DFT results

HSE06 hybrid DFT run on AcCa2NaO4 (space group No. 139) finished: theoretical direct gap Eg^dir = 4.44 eV, theoretical fundamental gap including spin–orbit effects = 3.94 eV, theoretical Eg^dir (with SOC) = 3.98 eV
r²SCAN+rVV10 run on In2ClF (space group No. 11) finished: formation energy = -1.41 eV/atom
r2SCAN meta-GGA run on PdY4 (space group No. 122) finished: net magnetization = 0.39 Bohr magnetons per atom
r²SCAN+rVV10 run on Rb2PtCl4 (space group P4/mmm) finished: electron effective mass m* = 1.00 m_e
r2SCAN meta-GGA run on Zr6Sb2P (space group No. 189) finished: mean atomic volume = 21.3 Å^3/atom
r²SCAN+rVV10 run on AuBa3As (space group No. 12) finished: As 4p orbital occupancy per atom = 4.9, DOS-weighted average of E − EF over occupied As 4p states = -2.06 eV
r2SCAN meta-GGA run on CaAu8 (space group I4/mmm) finished: Ca 3d partial density of states at the Fermi level per eV per Ca atom = 0.26, Au 5d partial density of states at the Fermi level per eV per Au atom = 0.091
r2SCAN meta-GGA run on Cu2Ag7 (space group C2/m) finished: plasma energy ħω_p = 8.22 eV, square root of the mean-square Fermi velocity = 12.4 ×10⁵ m/s, ρ·λ = 9.39 ×10⁻¹⁶ Ω m², minimum plasma frequency = 7.99 eV, largest principal value of ωp = 8.44 eV, ρλ product along the best axis = 9.02 ×10⁻¹⁶ Ω m²